CaCu2O4 (Pmna), (001) surface, ending in half a plane of O over Cu
functional: r²SCAN
height of occupied surface states above the valence-band maximum (VBM): 0.20 eV
mean in-plane tensile surface stress: -0.2 N/m

LaAlH6(01-12) surface (R-3m), H termination above 2 H
functional: r²SCAN
height of occupied surface states above the valence-band maximum (VBM): 0.65 eV
mean in-plane tensile surface stress: 0.8 N/m

Ga2Ge2O7 (P21/c), (010) surface, ending in O over O and Ga
functional: r²SCAN
height of occupied surface states above the valence-band maximum (VBM): 0.11 eV
E_CBM − E_SS (lowest unoccupied surface state): 0.38 eV
mean in-plane tensile surface stress: 5.3 N/m

cubic SrHfO3(110) surface (Pm-3m), half a layer of O termination above SrHfO
functional: r²SCAN
height of occupied surface states above the valence-band maximum (VBM): 0.11 eV
mean in-plane tensile surface stress: 1.2 N/m

bandylite (Cu[B(OH)4]Cl), (001) surface plane, Cl termination above 4 H
functional: r²SCAN
height of occupied surface states above the valence-band maximum (VBM): 0.10 eV
mean in-plane tensile surface stress: 0.1 N/m

fluorite ThO2(110) surface, ThO2 termination above ThO2
functional: r²SCAN
height of occupied surface states above the valence-band maximum (VBM): 0.39 eV
E_CBM − E_SS (lowest unoccupied surface state): 0.82 eV
mean in-plane tensile surface stress: 1.4 N/m

GdOF (R-3m), (01-12) surface, ending in OF over Gd
functional: r²SCAN
height of occupied surface states above the valence-band maximum (VBM): 0.21 eV
mean in-plane tensile surface stress: 2.3 N/m

Ba3B2N4(011) surface (P2_12_12_1), half a layer of Ba2N2 termination above Ba
functional: r²SCAN
height of occupied surface states above the valence-band maximum (VBM): 0.20 eV
E_CBM − E_SS (lowest unoccupied surface state): 0.69 eV
mean in-plane tensile surface stress: 1.0 N/m